First-principles data

We ran HSE06 ΔSCF on r2SCAN+rVV10 geometries on a surface Ge atom (bonded to 3 Ge, and to Si of the adsorbate; level with the adsorbate-free surface's top heavy atom) beside the adsorbed product of the step Ge-H* + Si2Cl6 → Ge-Si(SiCl3)Cl2* + HCl (SiCl3 = trichlorosilyl) on Ge(100)-(2×1) with two H atoms per dimer, one at each end (0.78 nm⁻² coverage) (remark: its lab check passed, but had no case like this; a 3p hole stands in for the 3d one; the product may have lower forms) and found that its Ge 3d5/2 BE (vs. E_vac of the adsorbate-free surface, one-point calibration to experiment) is 33.82 eV and its Ge 3d5/2 BE shift from the substrate signal is 0.11 eV. We ran r2SCAN ΔSCF on r2SCAN+rVV10 geometries on a surface Ge atom (bonded to H and 2 Ge, and to In of the adsorbate; 0.1 Å above the adsorbate-free surface's top heavy atom) beside reacted InCl3 (inserted into a surface Ge-Si bond) on Si0.5Ge0.5(100)(2×1) surface with one hydrogen atom bonded to each end of every dimer (0.82 nm⁻² coverage) (remark: its lab check passed, but had no case like this; one random arrangement of the alloy; a 3p hole stands in for the 3d one; other products may be lower) and found that its Ge 3d5/2 BE (vs. E_vac of the adsorbate-free surface, one-point calibration to experiment) is 33.80 eV, its Ge 3d5/2 BE shift from the substrate signal is 0.16 eV, its Ge 3d5/2 core-level shift excluding final-state screening, relative to the same line of the substrate is -0.01 eV and its final-state term of ΔE_B(Ge 3d5/2) relative to the substrate peak is 0.17 eV.